First-principles data

compound & space group & case & experiment & theory & remark & ε$_∞$ \\
\hline
geikielite (TiMgO$_3$) & R-3 & - & - & r²SCAN0 & - & 3.92 \\
NaCl-type BaO & - & - & electronic permittivity = 4 (298 K) & r²SCAN0 & - & 3.52 \\
spinel Cr$_2$CdS$_4$ & - & - & electronic permittivity = 7.84 (spinel, 79 K) & RPBE & - & 9.76 \\
Bi2MoO6 & P21/c & - & - & LDA & - & 6.03 \\
rhombohedral Bi2Te3 & R-3m & - & electronic permittivity = 85 (in the basal plane) & HSEsol & - & 25.2 \\
8H hexagonal perovskite Ta$_3$Ba$_4$LiO$_{12}$ & - & - & - & revPBE & - & 4.58 \\
natisite-type TiLi$_2$GeO$_5$ & - & at the r2SCAN geometry & - & PBEsol & on the structure from r²SCAN & 3.75 \\
zinc-blende ZnS & - & - & electronic permittivity = 5.2 (sphalerite) & HSEsol & - & 5.25 \\